DFT results

compound & symmetry & method & remark & result \\
\hline
Rb$_{2}$Ti$_{2}$O$_{5}$ (rubidium dititanate) & C2/m, no. 12 & r²SCAN+U & - & D$_{calc}$ 3.84 g/cc; E$_{hull}$ (compound itself excluded from the hull) -14 meV atom⁻¹ \\
CrMnSe$_{2}$ & C2/m, no. 12 & r2SCAN & - & volume 19.8 A^3/atom \\
AuAgBr$_{2}$ & C2/m, no. 12 & r2SCAN & - & heat of formation -0.26 eV per atom \\
BaSb$_{2}$O$_{6}$ (barium antimonate) & P$\bar{3}$1m, no. 162 & r²SCAN+rVV10 & - & total magnetic moment per atom 0.00 Bohr magnetons per atom \\
Bi$_{2}$PdMn$_{2}$ & P6$_{3}$mc, no. 186 & r2SCAN & - & computed energy band gap 0.00 eV \\
LiNbO3-type ScFeO$_{3}$ & R3c, no. 161 & r²SCAN+rVV10 & - & computed energy band gap 2.06 eV \\
Fe$_{3}$Ca$_{2}$O$_{7}$ & C2/m, no. 12 & r²SCAN+U & - & volume 10.7 A^3/atom \\
Ho3HfN4 & Pm-3m & r2SCAN & - & heat of formation -1.98 eV per atom \\
BeNaN & P4/nmm, no. 129 & r2SCAN & - & volume 9.5 A^3/atom \\
Ir$_{3}$S$_{8}$ & R$\bar{3}$, no. 148 & r2SCAN & - & total magnetic moment per atom 0.00 Bohr magnetons per atom \\
Ba5SnBr6 & C2/m & HSE06 & - & computed smallest valence-to-conduction band separation at the same k-point 0.73 eV \\
Sn$_{3}$Zn$_{4}$ON$_{6}$ & I$\bar{4}$m2, no. 119 & HSE06 & - & computed energy band gap 1.26 eV \\
Co$_{2}$Na$_{5}$F$_{12}$ & P1, no. 1 & PBE+U & - & volume 13.3 A^3/atom \\
LiTbO2 & Pnma & HSE06 & 4f levels left out & computed smallest valence-to-conduction band separation at the same k-point 6.25 eV \\
Sn2SeS & Pmn21 & r²SCAN+rVV10 & - & D$_{calc}$ 5.59 g/cc; E$_{coh}$ per atom 3.67 eV per atom \\
ScW3Re2B4 & P42/mmc & r2SCAN & - & bulk modulus B 317 GPa \\